Within HSE06@PBE, In2SeS [P63mc] is found to have a calculated band gap E$_{g}$ of 1.22 eV. Within LAK, Ti$_{4}$VCN$_{4}$ [#71] is found to have a density of electronic states g(E) within roughly 0.2 eV on either side of the Fermi level of 0.456 states/eV per atom.